[ωB97M-V//r2SCAN+rVV10 with a CCSD(T) cluster correction] hydroxylated α-cristobalite SiO₂(101) with 4.9 single silanols per nm², reaction O-SiCl3* + NH3 → O-SiCl2(NH2)* + HCl (co-reactant's ligand exchange; following O-H* + SiCl4 → O-SiCl3* + HCl; the grafted Si is bonded to one O of the surface), 1.63 nm² cell (remark: r2SCAN+rVV10 missed its lab check on barriers): activation energy with respect to the adsorbed reactant = 0.55 eV, TS energy vs. separated reactants = -0.10 eV, reverse barrier (from the adsorbed state) = 0.51 eV, overall activation energy, largest rise from any state to a later one, with desorption included = 0.69 eV
[HSE06 (partly with r2SCAN force constants) + T-matrix and Boltzmann transport] rhombohedral ZnInGaO₄ (indium gallium zinc oxide) (R3m), H interstitial, ordered model, charge +1, no free-carrier scattering, 1e20 defects/cm³, averaged over directions (remark: the same calculation in r2SCAN missed its lab check on dopants that give free carriers; the defect's scattering is probably a little low; the real, disordered material conducts heat much less well; probably a little high, from the phonon mesh; rough, as an atom is too loosely held to be harmonic): κ_L reduction at 300 K = 24 %, increase in thermal resistivity at 300 K = 13 m K/kW
[transition-state theory on optB88-vdW//r2SCAN+rVV10] bare (0001) face of ruthenium, reaction Ru(EtCp)2 → C14H17Ru* + H* (by C-H scission; Ru(EtCp)2 = bis(ethylcyclopentadienyl)ruthenium) at a full inhibitor layer of 1,2,4-triazole (bound by triazole → C2H3N3*; 3.8 per nm²), less one molecule per cell,, 1.57 nm² cell, gas at 10 Pa (remark: not checked against measurements; assumes that the H is carried off; with estimated vibrations): log10 of the net rate per site in s⁻¹ at 150 °C, ignoring competing reactions = 4.2, log10 of the net rate per site in s⁻¹ at 250 °C, ignoring competing reactions = 3.8, log10 of the net rate per site in s⁻¹ at 350 °C, ignoring competing reactions = 3.2
[CCSD(T)//ωB97X-D3(BJ)] gas-phase proton-transfer reaction RuCl₄ + CH₃OH → Ru(CH₃O)Cl₃ + HCl (remark: the same calculation in ωB97M-V missed its lab check on transition metals' reaction enthalpies; a ground state's spin is unsure): heat of reaction ΔH at 298 K = 15.5 kJ mol⁻¹
[HSE06 ΔSCF on r2SCAN+rVV10 geometries] hydroxylated monoclinic HfO₂(1̄11) surface (2.3 terminal OH/nm², 2.3 bridging OH/nm²), surface O atom (bonded to Hf, and to Hf of the adsorbate; accepting an H bond from O; level with the adsorbate-free surface's top heavy atom) beside the adsorbed product of the step O-H* + HfCp(NMe2)3 → O-Hf(C5H5)(NMe2)2* + HNMe2, coverage 0.76 per nm² (remark: its lab check passed, but had no case like this; the product may have lower forms): E_B(O 1s) (adsorbate-free surface E_vac = 0, calibrated to one experimental line) = 534.72 eV, XPS chemical shift of O 1s from the substrate component = -0.48 eV
[scalar-relativistic r2SCAN] an isolated pair of neutral Rh atoms, lowest electronic state found, spin-unrestricted: ⟨S²⟩(R = 1.4 Å) = 2.01, ⟨S²⟩(R = 1.5 Å) = 2.01, ⟨S²⟩(R = 1.6 Å) = 2.01, ⟨S²⟩(R = 1.8 Å) = 2.01, ⟨S²⟩(R = 2 Å) = 6.03, ⟨S²⟩(R = 2.2 Å) = 6.04
[rev-vdW-DF2] reaction Mo(N(CH3)2)2* + O* → Mo(CH3NCH2)(N(CH3)2)* + OH* on Mo(110): C-H bond length in the transition state (breaking bond) = 1.51 angstrom, transition-state H–O distance for the bond being formed = 1.20 angstrom, magnitude of the imaginary vibrational wavenumber at the saddle point, slab kept rigid = 1271 1/cm, net QTAIM charge on the adsorbate in the transition state = -1.56 e, zero-point vibrational energy correction to the forward reaction barrier = -0.16 eV
[r2SCAN+rVV10] cluster of 5 Au atoms on adsorbate-free Si(100) in the p(2×2) buckled-dimer reconstruction, lowest form found, unreacted with the surface (remark: this method missed its lab check; may include a change of the surface itself): energy gain per atom on clustering of isolated adatoms (positive if clustering is favourable) = 0.08 eV